DFT results

| compound | symmetry | system | theory | computed E_gap [eV] |
|---|---|---|---|---|
| tantalum hafnium aluminum boride (TaHf2AlB8) | P6/mmm, no. 191 | cell parameters taken from TaNb2AlB8 | AM05 | 0.00 |
| Sr2OI2 | Ibam | +1% biaxial strain in the (100) plane | HSEsol+SOC | 4.02 |